First-principles data

[r2SCAN] Sr2NiGe3 [Fmmm, #69]: L* value = 70, a* = 0.00, CIELAB yellow-blue coordinate b* = 0.00, chroma in the CIE L*a*b* colour space = 0.00
[r2SCAN] CrFeRh2 [I4/mmm, #139] (remark: metallic, and in good metals electrons carry most of the heat): Pugh's ductility index (B/G) = 1.82, compressional wave velocity = 6.02 km/s, transverse sound velocity = 3.39 km/s, mean sound speed = 3.77 km/s, θD = 475 K, minimum lattice thermal conductivity = 1.3 W/m·K
[r²SCAN+rVV10] Tl2RuCl6 [I4/mmm]: electron mass m* in the basal (ab) plane = 5.3 m_0, electron m* (∥ c) = 6.2 m_0
[r²SCAN+rVV10 shifted to the HSE06 gap] KLa5C2Cl10 [P21/c, #14]: lowest photon energy with direct absorption coefficient α_dir ≥ 1 μm⁻¹ = 2.85 eV, calculated absorption onset relative to the band gap = 0.00 eV, lowest photon energy with direct absorption coefficient α_dir ≥ 10 μm⁻¹ = 2.89 eV, α_dir(589 nm) = 0.00 per μm, ideal solar cell efficiency for a 0.5 μm thick absorber with direct absorption only = 6.4 %
[r2SCAN] Sc2HfZrN4 [P2/m, #10]: real permittivity ε′ at 633 nm = -5.0, imaginary permittivity ε″ at 633 nm = 0.96
[r2SCAN] La2MgFeC [P4/mmm]: abs. cross section per particle volume (small sphere in water, 400–700 nm) = 19 μm²/μm³, abs. cross section per particle volume (small sphere in water, 700–1350 nm) = 6.5 μm²/μm³
[r²SCAN+rVV10] C9H14O3 [P-1, #2]: elastic tensor component C11 = 21.5 GPa, elastic tensor component C12 = 10.4 GPa, elastic tensor component C13 = 7.2 GPa, elastic tensor component C22 = 21.1 GPa, elastic tensor component C23 = 11.7 GPa, elastic tensor component C33 = 22.1 GPa
[r2SCAN] Mg5Ag3 [I4/mmm, #139]: orbital-resolved DOS at EF for Ag 4d (eV⁻¹ per Ag atom) = 0.020
[r2SCAN] AgNiTiS3 [P21/m, #11]: S 3p orbital occupancy per atom = 4.7, S 3p-band center vs. EF (occupied states) = -3.79 eV
[r2SCAN] Sc6Ni7Zn16 [Fm-3m, #225]: plasma frequency = 2.83 eV, root-mean-square Fermi velocity = 2.87 ×10⁵ m/s, ρλ = 19.4 ×10⁻¹⁶ Ω m²
[r2SCAN] Na4CdTl3 [P-4m2]: abs. cross section per particle volume (small sphere in water, 400–700 nm) = 14 μm²/μm³, abs. cross section per particle volume (small sphere in water, 700–1350 nm) = 4.4 μm²/μm³
[r2SCAN] LaFe2In [Pmma]: elastic tensor component C11 = 119 GPa, elastic tensor component C12 = 74.6 GPa, elastic tensor component C13 = 19.6 GPa, elastic tensor component C22 = 121 GPa, elastic tensor component C23 = 45.1 GPa, elastic tensor component C33 = 110 GPa
[r2SCAN] Zn4Ga4Sn [C2/m, #12]: absorptive part of the interband relative permittivity at 3 eV = 10, absorptive part of the interband relative permittivity at 5 eV = 2.1
[r2SCAN] V6IrGa [Pm-3]: enthalpy of formation = -0.41 eV atom⁻¹
[r2SCAN] Ca6MgGa2 [Immm, #71]: minimum Ga–Ga interatomic distance = 2.66 Å, shortest Ca–Ga distance = 3.04 Å, shortest Mg–Ga distance = 3.04 Å, shortest Ca–Mg distance = 3.49 Å
[r²SCAN+rVV10] AgCN [R3m]: average QTAIM atomic volume of Ag = 22.4 Å3, average QTAIM atomic volume of C = 10.9 Å3, average QTAIM atomic volume of N = 16.9 Å3